DFT results

With r2SCAN+rVV10, we obtain for P63/mmc PdTe(10-10) on Pca21 ZrO2(110) (remark: this method failed a lab check: work of separation) a work of separation of 0.580 J/m².